tetragonal SrTiO<sub>3</sub> (space group No. 140), substitutional platinum impurity at the titanium site (PtTi), charge -1, spin 1/2, about C1 symmetry, nucleus: Pt with 6 O at 2.00 to 2.17 Å, part of the defect and with the most spin
functional: DD-PBE0 on HSE06 geometries
remark: transition-metal guests' couplings missed their lab check; much of the isotropic part may be the PAW potential's error; some of the distortion may be the host's own; the orbital term is left out, and may be large
isotropic hyperfine interaction a<sub>iso</sub> with platinum-195: -120 MHz